rev-vdW-DF2 run on the reaction Ti(CH3)(NH2)Cl3* → Ti(CH3)Cl3* + NH2* on N/Ti-terminated TiN(100) finished: Ti-N distance in the transition state (breaking bond) = 3.01 Å, magnitude of the transition state's imaginary frequency (rigid slab) = 170 cm-1, net Bader charge on the adsorbate in the transition state = -1.16 e, zero-point correction to the forward barrier = -0.02 eV